DFT results

formula; symmetry; system; method; result
CSi3; R3m; -; LAK; "near-Fermi-level density of states (DOS, window half-width ≈ 0.2 eV) 0.175 states/eV per atom; ⟨vF⟩ 7.441 10⁵ m/s"
intermetallic Mg4Ni3; C2/m; -3% biaxial strain parallel to (001); DFT (PBEsol); "near-Fermi-level density of states (DOS, window half-width ≈ 0.2 eV) 0.606 states/eV per atom; strain-induced change in total energy 6.371 meV atom⁻¹; mean in-plane stress σ∥ (positive = tensile) -2.022 GPa"